First-principles data

At the DFT-HSE06 level, SnLi₂K₂Te₄ (space group Fmm2, no. 42) shows a calculated direct band gap of 1.925 eV and a hole conductivity effective mass (directional harmonic mean) of 0.625 m₀. According to DFT-PBEsol, the neutral N vacancy (VN) (next to 1 Ge) in ZnY₆GeN₈ (space group P4̄2m, no. 111) (32-atom cell, from the pure elements) (remark: doubtful) has a defect formation enthalpy ΔH_f of 2.39 eV. At the r²SCAN+SOC level, the neutral Au vacancy (VAu) in ordered Ba₀.₅Ca₀.₅AuAs (space group P3̄m1, no. 164) (24-atom cell, from the pure elements) (remark: doubtful) shows a defect formation enthalpy ΔH_f of 0.78 eV. According to DFT-HSE06, the (010) AgSr₅O₆ surface (space group C2/m, no. 12) (10.5 Å film) (remark: doubtful: it includes the strain energy of another functional's geometry) has a surface formation energy of 1.12 J/m². According to DFT-r2SCAN, the (110) ordered NbW₀.₈Mo₀.₂ surface (space group P4/mmm, no. 123) (6.8 Å film) has an electron work function of 4.69 eV. At the N12-SX level, ordered Cd₀.₂₅Zn₀.₇₅S₀.₇₅Se₀.₂₅ (space group P3m1, no. 156) shows a calculated widest DOS gap near the Fermi level E_F of 2.613 eV and a calculated energy gap between occupied and unoccupied states of 2.613 eV. At the HISS level, the (100) Cu₅Ni₂Pt surface (space group I4/mmm, no. 139) (3.6 Å film) (remark: doubtful) shows an electron work function of 4.62 eV. According to DFT-r2SCAN, ordered Ag₂HfS₂Te₀.₅Se₀.₅ (space group Cm, no. 8) has a heat of formation of -0.82 eV atom⁻¹.